Simulation summary

formula & symmetry & functional & remark & result \\
\hline
sodium orthotantalate & I-42m & DFT-HSE06 & - & mass per unit volume 4.036 g/cm^3; avg. NN distance rNN 2.031 Å; unit-cell edge length a 5.102 Å; lattice parameter c 9.923 Å; mean distance between the O site and its first-shell neighbors 1.856 Å \\
CrV2NbN4 & R3m & OFR2 & doubtful & magnetic moment 0.3 μB/atom \\
ZnHfNbC & P2/m & DFT-r2SCAN & - & E_f -0.5 eV per atom \\
Mg2AlNbO6 & Fm-3m & DFT-HSE06 & - & mass per unit volume 4.101 g/cm^3; avg. NN distance rNN 2.012 Å; unit-cell edge length a 7.538 Å; average Mg-site bond length (12 nearest neighbors) 2.666 Å \\